We ran SG4 on ScNi<sub>4</sub>Zn in F-43m, #216 ((001) in-plane biaxial strain of +1.5%) and found that its DOS near E<sub>F</sub> (about ±0.2 eV) is 0.666 states/eV per atom.

When FeIr<sub>4</sub>In<sub>3</sub> in P4/mmm, #123 ((001) in-plane biaxial strain of -1.2%) is calculated with DFT-HSE06, the DOS near E<sub>F</sub> (about ±0.2 eV) is 0.250 states/eV per atom, the spin polarization P close to the Fermi level is -14.38 % and the largest atomic spin magnetic moment is 3.747 μ_B.

When TiVFeCo in F-43m (-0.8% biaxial strain in the (001) plane) is calculated with DFT-PBEsol, the volume is 12.0 Å3/atom.

We ran DFT-HSE06 on PtGa in Pm-3m, #221 (using the PtAl cell parameters) and found that its calculated band gap is 0.00 eV. Experimentally, unstrained PtGa (B20, P213) has a band gap of 0 eV (a metal, no gap).

We ran DFT (LDA) on Mg<sub>3</sub>Pd<sub>4</sub>Ga<sub>2</sub> in P-3m1, #164 ((0001) in-plane biaxial strain of +2.4%) and found that its DOS near E<sub>F</sub> (about ±0.2 eV) is 0.374 states/eV per atom.

We ran DFT-r2SCAN on Ti6TeS in Amm2 (Amm2 order with 67% unlike pairs) and found that its calculated band gap is 0.00 eV.

We ran rMS-RPBEl on rock-salt cadmium(II) telluride (uniaxial strain ε = -0.8% along [001]) and found that its DOS near E<sub>F</sub> (about ±0.2 eV) is 0.459 states/eV per atom, its mean Fermi velocity ⟨v<sub>F</sub>⟩ is 5.558 10⁵ m/s, its energy difference ΔE with respect to the unstrained lattice is 0.426 meV per atom and its uniaxial stress (tension positive) is -0.541 GPa.

When NbCo3Si4 in R3 is calculated with DFT-r2SCAN, the calculated band gap is 0.00 eV.